{"compound": "BHOC(CF3)(CHC(CF3)(O))_ad → hfac_ad + BH_ad at the ruthenium (0001) surface", "system": "hfac: hexafluoroacetylacetonate", "method": "r²SCAN+rVV10//rev-vdW-DF2", "remark": "the same calculation in rev-vdW-DF2 missed its lab check", "forward barrier Ea,fwd, referenced to the adsorbed reactant [eV]": 1.13}